Simulation summary

## gaseous Ru(OH)3⁺, cation of: trihydroxoruthenium
ωB97M-V//ωB97X-D3(BJ) results
spin multiplicity of the ground state: 3

## gaseous FeBr(CO)3⁻, anion of: bromotricarbonyliron
ωB97M-V//ωB97X-D3(BJ) results
spin multiplicity of the ground state: 3

## gaseous Ru(acac)2(CO)2, acac: acetylacetonate
ωB97M-V//PBE0-D3(BJ) results
ground-state spin multiplicity: 1

## gaseous NHtBu⁺, rearranged, cation of: tert-butylaminyl radical
ωB97M-V//ωB97X-D3(BJ) results
spin multiplicity of the ground state: 1

## gaseous IrH2Cl3
ωB97M-V//ωB97X-D3(BJ) results
remark: a species has a lower, rearranged form
ground-state spin multiplicity: 1

## gaseous Sn(NEt2)2
ωB97M-V//PBE0-D3(BJ) results
ground-state spin multiplicity: 1

## gaseous Si(OH)
ωB97M-V//PBE0-D3(BJ) results
ground-state spin multiplicity: 2

## gaseous Cu(N(CH3)2)(acac), acac: acetylacetonate
ωB97M-V//ωB97X-D3(BJ) results
ground-state spin multiplicity: 2

## gaseous PtF5
ωB97M-V//PBE0-D3(BJ) results
ground-state spin multiplicity: 2

## gaseous MoH(CO)4⁺, cation of: tetracarbonylhydridomolybdenum
ωB97M-V//ωB97X-D3(BJ) results
spin multiplicity of the ground state: 1

## gaseous BCl(NMe3), name: chloro(trimethylamine)boron
ωB97M-V//ωB97X-D3(BJ) results
spin multiplicity of the ground state: 1

## gaseous Ru(C6H6), name: (benzene)ruthenium
ωB97M-V//ωB97X-D3(BJ) results
spin multiplicity of the ground state: 3